{"formula": "B interstitial in a stack of amorphous HfO2 between two TiN(001) electrodes with 5.2 more O per nm²", "case": "2.4 Å from the electrode's outer plane at interface 1, 8.6×10¹³ per cm²", "xc": "DFT (PBEsol)", "remark": "one site in one model", "Bader electron transfer from the defect to the electrode": 1.09, "Bader effective charge of the B atom (negative = electrons gained) [e]": 2.34}
{"formula": "interstitial O in a stack of orthorhombic Hf0.5Zr0.5O2 between TiN(111) electrodes", "case": "1.2 Å from the electrode's outer plane at interface 2, 6.3×10¹³ per cm²", "xc": "r2SCAN meta-GGA", "remark": "one site in one model", "Bader electron transfer from the defect to the electrode": -0.80, "distance from the O atom to its nearest bonded neighbour, Hf [Å]": 2.1, "Bader effective charge of the O atom (negative = electrons gained) [e]": -1.40}